crystal  method  remark  log10 of the high-pressure-limit rate constant in s⁻¹ at 200 °C  log10 of the high-pressure-limit rate constant in s⁻¹ at 300 °C  log10 of the high-pressure-limit rate constant in s⁻¹ at 400 °C
the gas-phase reaction Si(OMe)3(O2CH) → SiH(OMe)3 + CO2  transition-state theory on CCSD(T)//PBE0-D3(BJ)  not checked against measurements  -13.8  -9.2  -5.9
gas-phase reaction Se(NHMe)2 → SeH(NHMe) + HN=CH2  transition-state theory on r2SCAN-D4//PBE0-D3(BJ)  not checked against measurements  -5.9  -2.5  -0.1
gas-phase reaction MoO2HBr → MoO2 + HBr  transition-state theory on PBE0-D3(BJ)  not checked against measurements; the saddle lies below the separated products; the products need a change of spin  -16.5  -10.6  -6.5
gas-phase reaction SnH3(NH2) → SnH2 + NH3  transition-state theory on CCSD(T)//PBE0-D3(BJ)  not checked against measurements  -9.4  -5.4  -2.6